{"formula": "added oxygen atom in amorphous VN", "case": "begun with parallel moments, in one cell, at the highest saddle of the easiest endless path, with nearby atoms V 1.93, V 1.98, V 2.00 Å away", "xc": "DFT (PBEsol)", "remark": "the magnetic state may change with the impurity at a site; a learned potential made the glass", "change in the cell's magnetic moment on adding O [μB]": 0.18}